1. Y-Co-Al compound YCoAl₂ (Cmcm), (001) slab, Al termination above YCo: DFT (r2SCAN) average surface stress (fxx + fyy)/2 (positive in tension) 1.3 N/m
2. niobium oxide (NbO₂) (P2₁/c), (010) slab, O termination above O and Nb: DFT (r2SCAN) average surface stress (fxx + fyy)/2 (positive in tension) 0.2 N/m
3. TiNb3S6 (P6322), (0001) surface, ending in half a plane of Ti over 3 S: DFT (r2SCAN) average surface stress (fxx + fyy)/2 (positive in tension) -0.1 N/m
4. Zr6CO (R32), (10-10) surface, ending in Zr6CO over Zr6CO: DFT (r2SCAN) average surface stress (fxx + fyy)/2 (positive in tension) 1.8 N/m
5. titanium niobium oxide (TiNb₃O₆) (R3̄), (101̄1) slab, O termination above O and Nb: r²SCAN+U average surface stress (fxx + fyy)/2 (positive in tension) -0.2 N/m
6. marcasite-type FeSe₂, (101) slab, Se termination above Fe: DFT (r2SCAN) average surface stress (fxx + fyy)/2 (positive in tension) 0.3 N/m
7. FeSrP₂O₇ (P2₁/c), (001) slab, O termination above Sr: r²SCAN+U average surface stress (fxx + fyy)/2 (positive in tension) 0.1 N/m
8. Ge₄Te₃Se (P2/c), (001) slab, 2 Ge termination above Te₃Se: r²SCAN+rVV10 average surface stress (fxx + fyy)/2 (positive in tension) 0.2 N/m
9. hexagonal Gd₂O₃ (P3̄m1), (0001) slab, O termination above Gd: DFT (r2SCAN) average surface stress (fxx + fyy)/2 (positive in tension) 4.1 N/m
10. Nb4N5 (I4/m), (001) surface, ending in Nb4N5 over Nb4N5: DFT (r2SCAN) average surface stress (fxx + fyy)/2 (positive in tension) 4.1 N/m
11. thiospinel CuIr2S4 (Fd-3m), (111) surface, ending in half a plane of Ir over Cu: DFT (r2SCAN) average surface stress (fxx + fyy)/2 (positive in tension) -0.5 N/m
12. Nb₃AsTe₃ (P6₃/m), (112̄0) slab, Te termination above NbTe₂, Nb and Nb: DFT (r2SCAN) average surface stress (fxx + fyy)/2 (positive in tension) 0.3 N/m
13. Pt, (110) slab, a half layer of Pt termination above Pt: DFT (r2SCAN) average surface stress (fxx + fyy)/2 (positive in tension) 4.0 N/m
14. Pd-In compound Pd₂In (Pnma), (001) slab, Pd termination above In: DFT (r2SCAN) average surface stress (fxx + fyy)/2 (positive in tension) 2.5 N/m
15. manganese iron vanadium oxide (Mn₃Fe₄V₆O₂₄) (P1̄), (011̄) slab, O termination above a half layer of Mn₂O₂ and VO₂: r²SCAN+U average surface stress (fxx + fyy)/2 (positive in tension) 2.6 N/m
16. Sc-Ru compound ScRu₂ (P6₃/mmc), (101̄1) slab, a half layer of Ru termination above ScRu: DFT (r2SCAN) average surface stress (fxx + fyy)/2 (positive in tension) 3.7 N/m
17. IrLaSiN (P4/nmm), (101) slab, La termination above Ir: DFT (r2SCAN) average surface stress (fxx + fyy)/2 (positive in tension) -0.1 N/m
18. barium boride (BaB₆) (Pm3̄m), (110) slab, a half layer of BaB₂ termination above 2 B: DFT (r2SCAN) average surface stress (fxx + fyy)/2 (positive in tension) -0.8 N/m
19. Li₂KBO₃ (Pnma), (011) slab, Li termination above K: DFT (r2SCAN) average surface stress (fxx + fyy)/2 (positive in tension) 0.0 N/m
20. V2C (Pbcn), (111) surface, ending in V over V and V: DFT (r2SCAN) average surface stress (fxx + fyy)/2 (positive in tension) 1.2 N/m
21. Y-Sc-In compound Y₅ScIn₆ (Immm), (001) slab, Y termination above YIn₂: DFT (r2SCAN) average surface stress (fxx + fyy)/2 (positive in tension) 1.4 N/m
22. silver selenide (Ag₂Se) (P2₁2₁2₁), (101) slab, 2 Ag termination above Ag: DFT (r2SCAN) average surface stress (fxx + fyy)/2 (positive in tension) 0.3 N/m
23. TaLaON₂ (Fmmm), (110) slab, ON termination above La₂Ta₂N₂: DFT (r2SCAN) average surface stress (fxx + fyy)/2 (positive in tension) 0.8 N/m
24. Pb2(SO4)F2 (C2/c), (001) surface, ending in Pb over O: DFT (r2SCAN) average surface stress (fxx + fyy)/2 (positive in tension) 0.2 N/m
25. dysprosium osmium silicide (DyOs₂Si₂) (I4/mmm), (101) slab, a half layer of Dy termination above Os: DFT (r2SCAN) average surface stress (fxx + fyy)/2 (positive in tension) 1.1 N/m
26. NaErCl4 (P2/c), (100) surface, ending in half a plane of Na over Cl: r²SCAN+rVV10 (remark: 4f levels left out) average surface stress (fxx + fyy)/2 (positive in tension) -0.4 N/m
27. Ag₂TeS₃ (Cmc2₁), (010) slab, S termination above Te and Ag₂S₂: r²SCAN+rVV10 average surface stress (fxx + fyy)/2 (positive in tension) 0.1 N/m
28. Mn3Sb4(N2H4)2(OH)2S8 (P-1), (010) surface, ending in Mn over HS: r²SCAN+rVV10 average surface stress (fxx + fyy)/2 (positive in tension) -1.1 N/m
29. thallium silver telluride (TlAgTe) (Pnma), (001) slab, Tl termination above Te: r²SCAN+rVV10 average surface stress (fxx + fyy)/2 (positive in tension) 0.8 N/m
30. L21 Ni₂MgSb, (100) slab, a half layer of MgSb termination above 2 Ni: DFT (r2SCAN) average surface stress (fxx + fyy)/2 (positive in tension) 0.5 N/m
31. calcium aluminum antimonide (Ca₃AlSb₃) (Pnma), (001) slab, Ca termination above CaSb: r²SCAN+rVV10 average surface stress (fxx + fyy)/2 (positive in tension) -0.5 N/m
32. rubidium platinum iodide (Rb₂PtI₆) (Fm3̄m), (111) slab, RbI₃ termination above Pt: r²SCAN+rVV10 average surface stress (fxx + fyy)/2 (positive in tension) 0.1 N/m